non-crystalline SiCN hydrogenated to 21 at.% H (cell formula Si46N32C26H28), reaction Si-C + H2O → Si-OH + H-C of one molecule with one Si-C bond, at one 1.92 Å bond picked for a low transition state, with the attacked Si bonded to 1 H, 1 N and 2 C, and the leaving C to 1 H and 3 Si at angles of 97°, 112° and 133° to the bond
functional: PBE0-D3(BJ) on r2SCAN+rVV10 geometries
remark: the glass is a bond-switching model; this glass's gap and easiest reactions may be those of defects
calculated band gap at Γ of the host cell before the molecule is added: 4.64 eV
calculated zone-center band gap of the supercell with the intact molecule next to the reaction site: 4.63 eV
calculated E_g (Γ point, TS): 4.15 eV
calculated Γ-point electronic gap of the cell in the reaction's final state: 4.45 eV

non-crystalline SiCN hydrogenated to 39 at.% H (cell formula Si36N22C28H54), reaction Si-N + H2S → Si-SH + H-N of one molecule with one Si-N bond, for one typical Si–N bond of length 1.75 Å, Si bound to 1 N and 3 C, departing N bound to 3 Si, Si–N–Si angles of 119° and 143° to this bond
functional: PBE0-D3(BJ) on r2SCAN+rVV10 geometries
remark: the glass is a bond-switching model
calculated band gap at Γ of the host cell before the molecule is added: 5.67 eV
calculated zone-center band gap of the supercell with the intact molecule next to the reaction site: 5.67 eV
calculated E_g (Γ point, TS): 5.48 eV
calculated Γ-point electronic gap of the cell in the reaction's final state: 5.57 eV

hydrogenated amorphous silicon carbide (SiC:H) with 42% H (modelled as Si40C44H60), reaction Si-CH3 + HCl → Si-Cl + CH4 of one molecule with one Si-CH3 bond, at one 1.88 Å bond picked for a low transition state and as typical, with the attacked Si bonded to 4 C, and the leaving C to 3 H and 1 Si at angles of 106°, 108° and 120° to the bond
functional: PBE0-D3(BJ) on r2SCAN+rVV10 geometries
remark: the glass is a bond-switching model; a higher saddle may lie on the way
calculated E_g (Γ point, TS): 4.33 eV

amorphous SiN:H containing 20 at.% hydrogen (modeled as Si44N62H26), reaction Si-N + H2 → Si-H + H-N of one molecule with one Si-N bond, for cleavage of one 1.75 Å bond selected for a low transition-state energy, where the attacked Si has 4 N neighbors and the departing N has 3 Si neighbors, with angles of 116° and 133° to the bond at that N
functional: r2SCAN+rVV10
remark: the glass is a bond-switching model; the attacked bond doesn't fully break
calculated E_g (Γ point, TS): 4.18 eV
calculated Γ-point electronic gap of the cell in the reaction's final state: 4.19 eV

borophosphosilicate glass (Si28B6P4O75, B:P:Si = 3:2:14), reaction Si-O + NH3 → Si-NH2 + H-O of one molecule with one Si-O bond, for a single site chosen for its low-energy transition state, bond length 1.66 Å, the Si under attack bound to 4 O and the departing O to 1 P and 1 Si at 123° to that bond
functional: PBE0-D3(BJ) on r2SCAN+rVV10 geometries
remark: the glass is a bond-switching model
calculated band gap at Γ of the host cell before the molecule is added: 7.81 eV
calculated zone-center band gap of the supercell with the intact molecule next to the reaction site: 7.75 eV
calculated E_g (Γ point, TS): 7.50 eV
calculated Γ-point electronic gap of the cell in the reaction's final state: 6.96 eV

amorphous silicon oxycarbide with 9% C and no H (modelled as Si42C10O64), reaction Si-C + H2 → Si-H + H-C of one molecule with one Si-C bond, at one 1.89 Å bond picked as typical, with the attacked Si bonded to 2 O and 2 C, and the leaving C to 4 Si at angles of 84°, 103° and 112° to the bond
functional: PBE0-D3(BJ) on r2SCAN+rVV10 geometries
remark: the glass is a bond-switching model
calculated band gap at Γ of the host cell before the molecule is added: 6.84 eV
calculated zone-center band gap of the supercell with the intact molecule next to the reaction site: 6.83 eV
calculated E_g (Γ point, TS): 5.86 eV
calculated Γ-point electronic gap of the cell in the reaction's final state: 6.80 eV

P-doped silica glass (PSG, atomic P/Si = 1/8, Si32P4O74 supercell), reaction P=O + HF → P(F)-OH of one molecule with one P=O bond, attack on P with 4 O ligands, at one double bond of length 1.45 Å selected for a low TS, its O attached to 1 P
functional: PBE0-D3(BJ) on r2SCAN+rVV10 geometries
remark: the glass is a bond-switching model; the highest of 2 saddles
calculated E_g (Γ point, TS): 7.97 eV

Zr2Al2O7 with an amorphous structure, reaction Zr-O + H2O → Zr-OH + H-O of one molecule with one Zr-O bond, at one 1.97 Å bond picked for a low product, with the attacked Zr bonded to 6 O, and the leaving O to 3 Zr at angles of 104° and 146° to the bond
functional: PBE0-D3(BJ) on r2SCAN+rVV10 geometries
remark: a learned potential made the glass; the molecule splits at another bond first; the attacked bond doesn't fully break
calculated Γ-point electronic gap of the cell in the reaction's final state: 6.23 eV